Computed values

Crystal & Case & Functional & Total copper spin population [electrons] & Total fluorine spin population [electrons] & Total oxygen spin population [electrons] & Total zinc spin population [electrons] \\
\hline
wurtzite zinc oxide & Cu$_{\mathrm{Zn}}$-F$_{\mathrm{O}}$ pair, q = +1, S = 1/2, approximate Cs symmetry & HSE06 hybrid DFT & 0.76 & 0.00 & 0.23 & 0.01 \\